Rh4NiIrAl6 [I4/mmm] by TPSS → average DOS within approximately ±0.4 eV of the Fermi level 0.390 states/eV per atom
Hf6C2O [P-31m] by MS-B86bl → average DOS within approximately ±0.4 eV of the Fermi level 0.707 states/eV per atom
Ru5Ge [P2/m] by DFT (PBEsol) → average DOS within approximately ±0.4 eV of the Fermi level 1.055 states/eV per atom, highest phonon frequency at q = 0 for the cell used in the calculation 251.7 cm⁻¹
Ti2CoGa3 [P4/mmm] by r2SCAN meta-GGA → average DOS within approximately ±0.4 eV of the Fermi level 0.618 states/eV per atom, electron spin polarization in an energy window around E_F -9.49 %, highest phonon frequency at q = 0 for the cell used in the calculation 303.1 cm⁻¹, maximum atom-resolved spin moment 0.768 Bohr magnetons
CrSe2 [Pa-3] by HSE06 hybrid DFT → average DOS within approximately ±0.4 eV of the Fermi level 0.239 states/eV per atom, electron spin polarization in an energy window around E_F 57.44 %, maximum atom-resolved spin moment 2.980 Bohr magnetons
Ti4VMo3C4 [R3m] by vdW-DF-cx → average DOS within approximately ±0.4 eV of the Fermi level 0.836 states/eV per atom
CaAg2 [C2/m] by AM05 → average DOS within approximately ±0.4 eV of the Fermi level 0.392 states/eV per atom
Pd9AlIn2 [Immm] by HSE06 hybrid DFT → average DOS within approximately ±0.4 eV of the Fermi level 0.277 states/eV per atom
MnSn4 [Fmmm] by HSE12s → average DOS within approximately ±0.4 eV of the Fermi level 0.435 states/eV per atom, maximum atom-resolved spin moment 4.505 Bohr magnetons
LaC2 [Fmmm] by HISS+SOC → average DOS within approximately ±0.4 eV of the Fermi level 0.271 states/eV per atom
Hf3Pd2 [I4/mmm] by DFT (PBEsol) → average DOS within approximately ±0.4 eV of the Fermi level 0.859 states/eV per atom, highest phonon frequency at q = 0 for the cell used in the calculation 163.8 cm⁻¹
BaCu2Al [C2/m] by DFT (PBEsol) (remark: doubtful: the k-mesh, or the interpolation on it, may be too coarse) → average DOS within approximately ±0.4 eV of the Fermi level 0.602 states/eV per atom